DFT results

With DFT (LDA), we obtain for the (010) surface of silver tin selenide (AgSn2Se3) in Immm (5.7 Å film) (remark: doubtful) a mean density of states in a window of roughly ±0.2 eV centred on EF of 0.457 states/eV per atom.
Calculations on the (0001) surface of MoPd2 intermetallic in R-3m (20.2 Å film) with MS-B86bl yield a surface energy σ of 1.1 J/m².
With r2SCAN+SOC, we obtain for Ga substituting for Sn (site 1 of 2) in Ni6AuIn3Sn2 intermetallic in Pmm2 (1 in 4) a mean density of states in a window of roughly ±0.4 eV centred on EF of 0.616 states/eV per atom.
With DFT-r2SCAN, we obtain for the (001) surface of Sr2Sn intermetallic in Pnma (20.0 Å film) a computed minimum vertical band gap of 0.354 eV.
With DFT-r2SCAN, we obtain for As1 Sc4 Se4 in I4/m a mean density of states in a window of roughly ±0.2 eV centred on EF of 0.316 states/eV per atom.
Calculations on Mn substituting for Rh in FeRhCo2 in I-4m2 (1 in 8) with DFT-r2SCAN yield a cell parameter a of 3.650 Å, a cell length c of 7.275 Å, a doped-site bond distance d_avg, averaged over the 12 nearest neighbours of 2.593 Å and a volume change per atom of -0.218 %.
With DFT-PBEsol, we obtain for a neutral Ge interstitial in La2Ni2GeAs in P-6m2 (24-atom cell, from the pure elements) (remark: doubtful: a reported test of magnetic order or of stability may not show what is said of it) a ΔEf of 0.3 eV.
Calculations on Au substituting for Ir in CsCl-type IrAl (1 in 16) with r2SCAN-L yield a substitution energy of 2.4 eV.
Calculations on a neutral C antisite on the Al site (3-fold site) in gadolinium aluminum carbide (GdAl3C3) in P6_3/mmc (42-atom cell) with DFT-PBEsol yield a mean density of states in a window of roughly ±0.4 eV centred on EF of 0.091 states/eV per atom, a spin polarisation near the Fermi level of 4.44 %, a net μ_spin per cell of 42.47 Bohr magnetons and a largest local magnetic moment (spin contribution) of 6.903 Bohr magnetons.
Calculations on a neutral vacant In site in palladium nickel indium antimonide (PdNi2InSb) in P3m1 (30-atom cell, from the pure elements) with AM05 (remark: doubtful: it includes the strain energy of another functional's geometry) yield a ΔEf of 3.3 eV.
With HISS, we obtain for a sheet of Ag1 C1 N1 O1 in P2_1/m (1 layer) an E_vac − E_CBM of 4.0 eV.
With DFT-HSE06, we obtain for a (110) film of C3 Hf3 N2 Nb2 (about 9 Å thick (on the ordered crystal's own axes), with B for the outermost C) an electron work function of 3.8 eV.